According to DFT-r2SCAN, Ca on Hf's site next to W on Hf's site in monoclinic HfO2 (P21/c) (remark: the host may rearrange around Ca_Hf–W_Hf(+2); the host may rearrange around Ca_Hf(0)) has a pair binding energy (Ca(Hf)⁰ + W(Hf)⁺² ⇌ (Ca(Hf)-W(Hf))⁺², positive if bound) of 0.20 eV.